Simulation summary

[r2SCAN+rVV10] LaMnGeF (No. 129): maximum local magnetic moment = 3.79 Bohr magnetons, saturation magnetization = 0.00 T, absolute DOS spin polarization at E_F = 0.0 %, energy gain of the FM state over the most stable alternative spin configuration = -300.4 meV per magnetic atom